DFT results

SevenNet-l3i5 (machine-learned potential) predicts that ScNbSi4 [Amm2] has a ΔHf of -0.54 eV/atom. r2SCAN predicts that BiAsF10 [P4/m] (remark: doubtful: it includes the strain energy of another functional's geometry) has a ΔHf of -2.00 eV/atom. PBE gives Mg4SnSi3N8 [P3m1] a ΔHf of -0.65 eV/atom. PBEsol gives BiGaO3 [R3c] (remark: doubtful: it includes the strain energy of another functional's geometry) a ΔHf of -1.68 eV/atom. PET-OMat-S (machine-learned potential) gives SnGeSb2Te5 [Cm] a ΔHf of -0.13 eV/atom. PET-OMat-S+D3(BJ) (machine-learned potential) gives a 2D form of Ge5SiP6 [Cm] (thickness 1 layer) a ΔHf of 0.04 eV/atom. SevenNet-0 (machine-learned potential) gives RuCoAl2 [P4/mmm] a ΔHf of -0.68 eV/atom. LDA predicts that a 2D form of Cu2STe [P4mm] (thickness 1 layer) (remark: doubtful: it includes the strain energy of another functional's geometry) has a ΔHf of 0.05 eV/atom. PBE gives AgIn [C2/m] a ΔHf of 0.02 eV/atom. PBEsol+D3(BJ) gives MgIn2S4 [Fd-3m] a ΔHf of -0.97 eV/atom. LDA gives Zr3Al [Pm-3m] (remark: doubtful: it includes the strain energy of another functional's geometry) a ΔHf of -0.33 eV/atom. WC gives Hf3ZrN4 [Pm-3m] (remark: doubtful: it includes the strain energy of another functional's geometry) a ΔHf of -1.89 eV/atom.